Calculated properties

Calculations on an O atom (bonded to 3 In and 1 Ga at 1.90 to 2.56 Å) in amorphous InGaZnO4 (defect-free, quenched sample 5) with r2SCAN with semicore states (remark: such values missed their lab check; a learned potential made the glass) yield an electric quadrupole coupling constant C_Q of the O-17 nucleus of -2.16 MHz.